First-principles data

crystal	space group	system	theory	remark	E(2-/3-) - E_VBM [eV]	E_CBM - E(2-/3-) [eV]
chalcopyrite GaAgS2	I-42d	gallium vacancy	hybrid DFT (HSE06)	further charges may be stable	1.33	0.95